With RPBE//r2SCAN+rVV10, we obtain for the reaction MoOCl4 → MoOCl3* + Cl* on bare Co(0001) (0.84 nm² cell) (remark: not checked against measurements) a reaction energy to the adsorbed products relative to the separated reactants (annealed surface) of -1.71 eV.

Calculations on the etch step (*N)2(*NH)SiF + HCl(g) + NH3(g) → (*N)2SiClF···*NH2 + NH3(g) (HCl adding across the Si-N back bond (to *NH), with NH3 as the proton's relay) on (0001) surface of β-Si₃N₄ terminated by NH₂ (6.0 nm⁻²) and NH (6.0 nm⁻²) (cell area 1.50 nm²) with HSE06-D3(BJ)//r2SCAN+rVV10 (remark: not checked against measurements) yield a ΔE (separated reactants → separated products) of 0.77 eV, an energy of the adsorbed products relative to the separated reactants of 0.35 eV and a desorption energy E_des of the volatile product of 0.41 eV.

With RPBE//rev-vdW-DF2, we obtain for SiF₂* → SiF* + F* on the Si-terminated TaSi₂(101̄2) surface (remark: not checked against measurements) a ΔEr (each adsorbed species calculated separately) of -0.13 eV.

With rev-vdW-DF2, we obtain for the reaction Ru(PF2)(PF3)* → Ru(PF2)* + PF3* on Ru(0001) (remark: this method puts whole depositions too far uphill) a ΔEr (each adsorbed species calculated separately) of 0.02 eV.

Calculations on the Cl-loss step SiCl₂* → SiCl* + Cl* on the ScSi(010) slab (Sc/Si-terminated, bulk cell edges c < a < b) with r2SCAN+rVV10//rev-vdW-DF2 (remark: not checked against measurements; the program warned about an electronic state; a bond is so stretched that an adsorbate may be little more than its pieces) yield a ΔEr (each adsorbed species calculated separately) of -1.32 eV.

Calculations on the reaction Co(C2H5)Cl* → Co(C2H4)Cl* + H* on Al/Co-terminated CoAl(110) with optB88-vdW//rev-vdW-DF2 (remark: this method puts whole depositions too far uphill; the program warned about an electronic state) yield a ΔEr (each adsorbed species calculated separately) of -0.45 eV.

With r2SCAN+rVV10, we obtain for the reaction [C4H9S]* + Ru(tmm)(CO)3 → [C4H9S]Ru(tmm)(CO)2* + CO (Ru(tmm)(CO)3 = tricarbonyl(trimethylenemethane)ruthenium) at a full inhibitor layer of butanethiol (bound by BuSH + OH* → C4H9S* + H2O; 3.3 per nm²) on amorphous HfO₂ film surface with an areal OH density of 6.7/nm² (surface cell area 1.19 nm²) (remark: not checked against measurements; one patch of a glass that a learned potential made) an adsorbed-product state energy with respect to the isolated reactants of 0.32 eV and a ΔE_rxn (separated reactants → separated products) of 0.33 eV.

With r2SCAN+rVV10//rev-vdW-DF2, we obtain for the reaction Mo(PhEt)* → Mo* + PhEt* on Mo(111) (PhEt: ethylbenzene) (remark: this method puts whole depositions too far uphill) a ΔEr (each adsorbed species calculated separately) of 0.53 eV.